Calculated properties

Formula & Space group & Case & Method & Remark & Result \\
\hline
CuAu-ordered GaAlAs2 & - & Mg_i, ordered compound, μi set to the pure elements & HSE06 hybrid DFT & a lower state may be missing; not checked against measurements & defect formation energy with EF halfway between the VBM and CBM 1.32 eV; ground-state defect charge for EF − EV = Eg/2 2 e; formation energy E_f of the defect with charge +2 for a Fermi level at the top of the valence band -0.52 eV \\
hydrogen at the coincidence-lattice interface of rhodium (111) with the nitrogen-terminated (111) face of TiN & - & solute coverage 1 atom per 1.00 nm², 16:13 coincidence cell, 13.9° rotation, TiN strained -0.4% and -0.4% & RPBE & the same calculation in r2SCAN missed its lab check; an idealized interface, with no sites tried inside the TiN & ΔW_sep per solute atom (Rice-Wang), solute on the Rh fracture surface, negative for embrittlement -0.74 eV \\
wurtzite-type AlN with In substituting 25% of the cations in c-axis-oriented columns & - & σ = 0, Al36In12N48 supercell & DFT (PBEsol) & - & longitudinal acoustic velocity along c (open circuit) 8.73 km/s \\
rhodium antimonide Rh2Sb & Pnma & r²SCAN meta-GGA geometry, axes labelled c, a, b from longest to shortest & r²SCAN + spin-orbit coupling + Boltzmann transport with a constant mean free path & the same calculation in r2SCAN missed its lab check & weak-field ordinary Hall coefficient at 295 K with the magnetic field along the a axis 0.012 ×10⁻¹⁰ m³/C; ordinary low-field Hall coefficient RH for B ∥ b at 295 K (negative for electrons) 9.80 ×10⁻¹⁰ m³/C; low-field ordinary Hall coefficient RH at 295 K for B ∥ c 3.71 ×10⁻¹⁰ m³/C; ordinary RH at 295 K (low-field limit, directional average, negative if electron-like) 4.51 ×10⁻¹⁰ m³/C \\
pristine Co(0001) & - & reaction Ru(tmm)(CO)3 → Ru(tmm)(CO)2* + CO* (Ru(tmm)(CO)3 = tricarbonyl(trimethylenemethane)ruthenium) at a full inhibitor layer of butanethiol (bound by BuSH → C4H9S* + ½ H2; 6.1 per nm²), less one molecule per cell,, supercell area of 1.47 nm² & optB88-vdW//r²SCAN+rVV10 & not checked against measurements; a spectator ligand has slipped on or left its metal & ΔEr for forming the adsorbed products from the non-interacting reactants 0.51 eV \\
indium zinc oxide (amorphous, 1 In per 2 Zn) & - & In atom (neighbours O at 2.06, 2.11, 2.14, 2.17 and 2.20 Å; nearest metal Zn at 2.99 Å; 2.36 Å from the defect) at an O vacancy (charge +2; the missing O was bonded to 3 In and 2 Zn; nearest metals Zn at 2.2 Å, In at 2.4 Å, In at 2.4 Å, Zn at 2.4 Å and In at 2.6 Å) & r2SCAN meta-GGA & not checked against measurements; a learned potential made the glass; without the cell's charged background, about 0.2 eV higher per unit of positive charge; with the core hole its sign may differ & ΔEB(In 1s, initial state) with respect to the pristine-film In average 0.27 eV; In 1s binding energy shift without final-state effects, relative to the same atom in the absence of the defect 0.49 eV \\
bilayer α-In2Se3 (tetrahedral sides facing each other) sliding from AcBbA BcCaB to AcBbA CaAbC stacking & - & with +2% biaxial strain applied, stacking notation starts at the bottom, capitals mark anions & r²SCAN+rVV10 & not checked against measurements; a layer's own planes slip at some shifts, so it may keep its form only by symmetry & formation energy of a shear domain wall within the FK model 0.695 eV/nm; tensile domain wall energy (Frenkel-Kontorova model) 1.237 eV/nm; tensile domain-wall width w from the Frenkel-Kontorova (FK) model 6.07 nm \\
Si-terminated CoSi2(111) with one Co atom 3.8 Å below the surface replaced by O & - & relaxed O position: off-site & BEEF-vdW on rescaled rev-vdW-DF2 geometries & the same calculation in rev-vdW-DF2 missed its lab check on pure metals; the thin clean slab is slightly more stable with its upper planes slid & ΔE_subst with H2O(g) → O + H2(g) as the O source and ferromagnetic Co(s) as the Co sink 2.13 eV \\